First-principles data

titanium(IV) chloride (TiCl$_4$) in P2$_1$/c, no. 14 by rev-vdW-DF2 (remark: has imaginary modes) => shortest Cl-Ti distance 2.180 Å
free pair of neutral aluminum and palladium atoms, lowest-lying state found, central collision (b = 0), energy in the centre-of-mass frame by scalar-relativistic PBE0 (remark: not checked against measurements) => distance of closest approach (at 1 eV) 1.676 Å, distance of closest approach (at 3 eV) 1.597 Å, distance of closest approach (at 10 eV) 1.437 Å, distance of closest approach (at 30 eV) 1.236 Å, distance of closest approach (at 100 eV) 0.994 Å, distance of closest approach (at 300 eV) 0.756 Å
amorphous-phase InGaZnO$_4$, O atom (neighbours Ga at 1.84 Å (which has 4 O), Ga at 1.89 Å (5 O), In at 2.14 Å (6 O)), pristine structure from quench run 7, 1 eV line broadening, absolute energy scale set by the measured peak of ZnO by r²SCAN with a full core hole (remark: not checked against measurements; a learned potential made the glass) => peak cross-section of the O K-edge absorption (1st of 3 peaks) 1.19 Mb, peak cross-section of the O K-edge absorption (2nd of 3 peaks) 0.80 Mb, peak cross-section of the O K-edge absorption (3rd of 3 peaks) 0.55 Mb
hydroxylated monoclinic HfO2(-111), with 2.3 terminal OH and 2.3 bridging OH per nm², band of the O-C stretch of CH3 bonded to O (mixed with the rock of CH3 bonded to O; the higher in wavenumber of 2 such; one mode per cell) at the reacting site after the step O-H* + Hf(OMe)4 → O-Hf(OMe)3* + MeOH, 1.3 nm² cell by r²SCAN+rVV10 (remark: such values missed their lab check in r2SCAN+rVV10; the product may have lower forms) => harmonic wavenumber 1201 cm-1, harmonic wavenumber with D in place of H 1198 cm-1
the reaction SiF2CH3* → CH3* + SiF2* on Si-terminated C49-TiSi2(021) (axes a < c < b) by r²SCAN+rVV10//rev-vdW-DF2 (remark: not checked against measurements) => reaction energy (each species adsorbed separately) -0.26 eV
theta-aluminum oxide, H-H pair (H$_{\mathrm{i}}$–H$_{\mathrm{i}}$), charge 0, Cs symmetry, local vibrational mode: the 3rd highest of 5, a rattling of H2 mixed with its rotation, which is far from harmonic by DFT-r2SCAN => harmonic wavenumber 1101 cm-1
a single Zr adatom on Co(0001) by RPBE => distance to the nearest Co atom (at the easiest hop's saddle) 2.33 Å, height above the clean surface's outermost atom (at the easiest hop's saddle) 1.87 Å, Bader charge (at the easiest hop's saddle) 1.01 e, magnitude of its Hirshfeld spin moment (at the easiest hop's saddle) 0.85 μB
a-BN (sp²), reaction B-N + NH3 → B-NH2 + H-N of one molecule with one B-N bond, at one 1.51 Å bond selected for low transition-state and product energies, attacked B coordinated by 3 N, leaving N by 3 B, B–N–B angles of 105° and 135° to the breaking bond by rev-vdW-DF2 on r²SCAN+rVV10 geometries (remark: barely checked against measurements; the glass is a bond-switching model; probably about 0.2 eV too low, to judge by coupled cluster on molecules; the highest of 2 saddles) => transition-state energy (relative to the free gas and the empty glass) -0.51 eV
adsorbate-free Ru(0001) against model SiOCH (methylated a-SiO$_2$, 2.8 Si-bound CH$_3$ and 1.4 OH per square nanometre), initial uptake of bis(ethylcyclopentadienyl)ruthenium after the inhibitor 1-hexyne (100 Pa; a full layer wherever it stays), precursor partial pressure 10 Pa by transition-state theory on r²SCAN+rVV10 (no better than guessing on published processes) (remark: this method missed its lab check on sticking probabilities; first steps on ideal surfaces, not a film's selectivity; one patch of a glass that a learned potential made; the slab may have a lower form; this approach missed its lab check on selectivity; uptake on Ru(0001) is rough; uptake on SiOCH may be too high) => log10 of the uptake rate on Ru(0001) over that on SiOCH (250 °C) -33.0, log10 of the uptake rate on Ru(0001) over that on SiOCH (350 °C) -28.6
amorphous-phase Ga$_2$O$_3$, O vacancy (charge +1; the missing O was bonded to 3 Ga; nearest metals Ga at 1.9 Å, Ga at 2.2 Å, Ga at 2.3 Å, Ga at 3.3 Å and Ga at 3.4 Å) by LAK on r²SCAN geometries (remark: not checked against measurements; a learned potential made the glass; this form is never the stable one in HSE06) => standard deviation of the whole ESR pattern from In, Ga and H hyperfine splittings 128.0 mT, standard deviation of the whole ESR pattern from In, Ga and H hyperfine splittings (without the nucleus that adds most) 2.7 mT, participation ratio of the spin (as a share of a cell of about 180 atoms) 0.022
amorphous In-Zn oxide (In:Zn = 5:1), O atom (bonded to 4 In; 2.89 Å from the defect) at interstitial H (charge +1; as a hydroxyl; nearest metals In at 2.4 Å, In at 2.5 Å, In at 2.6 Å, In at 2.8 Å and In at 3.3 Å) by HSE06 on r²SCAN geometries (remark: such values missed their lab check; a learned potential made the glass) => quadrupole coupling C_Q of ¹⁷O -1.55 MHz
the Σ17 (410)[001] symmetric tilt grain boundary in rutile SnO2 by DFT-r2SCAN (remark: not checked against measurements; a lower structure may exist; may depend on the cell's size) => work of separation to the crystal's plain, relaxed faces 3.02 J/m²
gas-phase dissociative ionization e⁻ + WOCl4(NHMe2) → WOCl4 + HNMe2⁺ + 2 e⁻ by ωB97M-V//ωB97X-D3(BJ) (remark: not checked against measurements) => thermochemical threshold energy at 0 K 9.28 eV
MoCl$_5$ adsorbed on an amorphous SiO$_2$ surface carrying 4.1 F per nm², associative (non-dissociative) adsorption at 0.69 nm⁻² by r²SCAN+rVV10 (remark: one small patch, and a learned potential made the glass; the surface is metastable, as it has a lower form) => shortest nonbonded distance from adsorbate Mo to surface O 3.58 Å, largest change in Mo-Cl bond length on adsorption -0.060 Å
substitutional Ag at the Si site 0.3 Å below the Ni/Si-terminated NiSi(111) surface, b < a < c setting by rev-vdW-DF2 (remark: this method missed its lab check on pure metals) => substitution energy (Ag taken from solid Ag, Si returned to solid Si) 1.01 eV, segregation energy (from the like site 4.9 Å deep, negative if this site is favored) -0.85 eV
amorphous In-Zn oxide (In:Zn = 1:5), O atom (bonded to 3 In and 2 Zn; to 2 In and 2 Zn without the defect; 2.45 Å from the defect) at interstitial H (charge -1; as H on metal; nearest metals Zn at 1.7 Å, Zn at 1.9 Å, In at 2.5 Å, Zn at 2.6 Å and Zn at 2.7 Å) by DFT-r2SCAN (remark: such values missed their lab check; a learned potential made the glass; usually not the lowest form at this charge; the sign means little, as η is near 1) => quadrupole coupling C_Q of ¹⁷O 2.46 MHz, field-gradient asymmetry η 0.91
Si$_2$H$_6$ adsorbate on a clean TiN(100) substrate, associative (non-dissociative) adsorption at 0.86 nm⁻² by vdW-DF2 => shortest bond from adsorbate Si to surface N 1.78 Å
indium(III) phosphide (InP) in F-43m, no. 216, relaxed [111] tensile loading at a fixed hydrostatic pressure of 8 GPa, with the pressurized crystal as the stress and strain reference by RPBE (remark: not checked against measurements) => ideal tensile strength (first peak of the true stress) 19.0 GPa, engineering tensile strain at the peak stress 22.5 %
reaction 3 Rh(Me-amd)(CO)2(g) + 4 SiH4(g) → Rh3Si4(s) + 3 CH3NCCH2(g) + 3 HCN(g) + 6 CO(g) + 25/2 H2(g), Me-amd: N,N'-dimethylacetamidinate by ωB97M-V with measured sublimation enthalpies and rev-vdW-DF2's formation energy of the solid (remark: this method missed its lab check) => reaction enthalpy at 298 K 3.53 eV
AlN(0001), with OH on three in four of the top Al atoms and H2O on the rest, band of the bend of OH bonded to Al (mixed with the torsion of OH2 bonded to Al; the higher in wavenumber of 2 such; 5 modes per cell), 1.0 nm² cell by r²SCAN+rVV10 (remark: the slab has an unscreened polarization field; noisy force constants) => harmonic wavenumber (intensity-weighted mean) 925 cm-1, harmonic wavenumber with D in place of H 677 cm-1
Σ21 (111) twist grain boundary in fluorite CoSi2 by DFT-r2SCAN (remark: not checked against measurements) => grain boundary energy 1.088 J/m², excess volume per area -0.05 Å
interstitially incorporated Cu in amorphous W$_2$N, relaxed from the largest voids, site-averaged by DFT-r2SCAN (remark: this method missed its lab check; a learned potential made the glass; other atoms move most in some hops; the glass settled further at some sites; a lower path may be missing; single hops understate the barrier to diffusion) => barrier of the easiest single hop 1.01 eV, solution energy at the easiest hop's saddle (against bulk Cu) 1.88 eV
bare (111) face of platinum, tetrakis(dimethylamido)hafnium adsorbed on a full inhibitor layer of ethanol (bound by EtOH → C2H5O* + ½ H2; 4.2 per nm²), less one molecule per cell,, lateral cell area 1.67 nm², under 10 Pa of gas by transition-state theory on r²SCAN+rVV10 (remark: not checked against measurements; with estimated vibrations) => log10 of the equilibrium fractional coverage by the intact molecule, ignoring reactions (250 °C) -3.7
gaseous Fe(allyl), name: (allyl)iron by ωB97M-V without VV10//ωB97X-D3(BJ) (remark: not checked against measurements; a ground state's spin is unsure) => mean static electronic polarizability 12.6 Å³
c-silicon, Ge-Cl pair (Ge$_{\mathrm{Si}}$–Cl$_{\mathrm{i}}$), q = +1, point group C1 by DFT-r2SCAN (remark: may depend on the cell's size and k-points) => mean distance from Cl to 2 Si neighbours (for the defect's Cl) 2.139 Å, net spin moment 0 μB
hydroxylated anatase TiO$_2$(001) surface with a terminal OH density of 4.7 nm⁻², reaction O-H* + TiCl4 → O-TiCl3* + HCl (first ligand exchange), periodic surface cell, 1.28 nm² by r²SCAN+rVV10 (remark: a more strongly bound state lies off this path) => zero-point correction to the adsorption energy before reaction 0.03 eV
amorphous oxide with a metal composition of In:Ga:Zn = 3:1:2, Zn atom (bonded to 4 O at 1.92 to 2.09 Å), pristine, quenched model 5 by HSE06 on r²SCAN geometries (remark: such values missed their lab check; a learned potential made the glass) => quadrupole coupling C_Q of ⁶⁷Zn -23.1 MHz
silicon carbide (SiC) in P6$_3$mc, no. 186, gallium occupying the silicon site at a triple Shockley fault with (5,3) stacking on the (0001) plane, 4H polytype, Zhdanov stacking sequence running towards the silicon face, in the -1 charge state by PBEsol on rescaled r²SCAN geometries (VASP) (remark: not checked against measurements; uncertain by about 0.01 eV from the potential step across the fault) => segregation energy (on the site nearest the fault plane, negative if bound, from the bulk's hexagonal site, from the side of the polar fault on which the guest's energy is lower) 0.141 eV, segregation energy (on the lowest site near the fault, negative if bound, from the bulk's hexagonal site, from the side of the polar fault on which the guest's energy is lower) 0.066 eV
(21-30)-plane 180° domain wall of wz-InN, kinked IDB*, kink spacing 2½ cells, migrating by kink motion, -4% biaxial strain perpendicular to the polar axis by r²SCAN+rVV10 (remark: not checked against measurements; one structure has almost no gap) => wall energy 321.2 mJ/m², barrier for the whole wall to move one step 215.8 mJ/m²
monoclinic (P21/c) Hf0.5Zr0.5O2 with Yb on 12.5% of the cation sites and compensating vacancies on 3.12% of the O sites, stress-free, one quasi-random Hf14Zr14Yb4O62 cell by DFT-r2SCAN (remark: not checked against measurements) => energy relative to the polar Pca21 phase -34.3 meV per formula unit
gas-phase dissociative electron attachment e⁻ + SnCl4(NCMe) → SnCl3(NCMe) + Cl⁻, NCMe: acetonitrile by r²SCAN-D4//ωB97X-D3(BJ) (remark: not checked against measurements) => thermochemical threshold energy at 0 K -0.20 eV
aqueous cleavage of the Si-O bond of Si(OCH3)2(CH2OC(O)(C(CH3)(=CH2)))-OCH3 by acid hydrolysis with H3O⁺, with 3 extra explicit water molecules and 1 M etchant, via an associative route by LC-ωPBE-D3(BJ)/SMD//B3LYP-D4 (remark: this method missed its lab check; the change with temperature is unreliable; probably too high, as the hydronium must stay beside the bond) => log10 of the Eyring rate per bond in s⁻¹ (80 °C, 1 mol/L of etchant) 1.3, log10 of the Eyring rate per bond in s⁻¹ (160 °C, 1 mol/L of etchant) 1.5